At the HSE06 level, the monoclinic Rb2Cd2OSe2 (010) surface in C2/m, No. 12 (thickness t = 4.3 Å) shows a mean distance to the nearest neighbour of 2.403 Å, a distance between the film's outermost nuclei of 4.104 Å and a shortest distance between two atoms of 2.086 Å. According to HSE06, a neutral antimony-on-tellurium antisite (3-fold site) in a sheet of ordered BiSbSe1.5Te1.5 (supercell of 20 atoms) (remark: doubtful) has an ionization potential of 5.37 eV. At the vdW-DF2 level, trigonal ordered InP0.5As0.25Sb0.25 in P3m1, No. 156 (remark: doubtful: it includes the strain energy of another functional's geometry) shows an energy of formation of -0.09 eV per atom. At the HISS+SOC level, the (110) surface of Bi2SeO6 in Ccce (5.3 Å film) shows an electron affinity of 3.10 eV. At the vdW-DF-C09 level, a neutral Y vacancy (next to 2 P, 1 S and 3 Se) in Y8P3Se4S in R-3m (32-atom cell) shows a density of states within about 0.4 eV of the Fermi level of 0.321 states/eV per atom. At the GAM level, the double perovskite Ca2MgWO6 (010) surface (thickness t = 5.6 Å) (remark: doubtful: it includes the strain energy of another functional's geometry) shows a surface energy of 0.95 J/m². According to r²SCAN, the hexagonal Co (0001) surface in P6/mmm, No. 191 (thickness t = 11.2 Å) has a work function of 4.90 eV. Experiment gives Co (P63/mmc) a work function of 5.2 eV (single crystal, (0001) face, angle-resolved photoemission). At the MACE-MPA-0 (machine-learned potential) level, orthorhombic Mg3TiCoRh3 in I2_12_12_1, No. 24 shows a volume of 14.7 Å³ per atom. According to LDA+U, potassium substituting for strontium (12-fold site) in n = 2 Ruddlesden–Popper Sr3Ti2O7 (1 of 6 replaced) has a net spin moment of the cell of 0.961 μB and a largest spin moment on one atom of 0.163 μB. At the GGA-PBEsol level, the tetragonal MnCo4 (110) surface in I4/m, No. 87 (thickness t = 11.6 Å) (remark: doubtful) shows a work function of 4.49 eV. According to vdW-DF3-opt1, Au2Ag3 in I4/mmm has a density of states within about 0.4 eV of the Fermi level of 0.250 states/eV per atom. At the GGA-PBEsol level, the tetragonal MnN (110) surface in I4/m, No. 87 (thickness t = 5.3 Å) shows a surface energy of 0.98 J/m².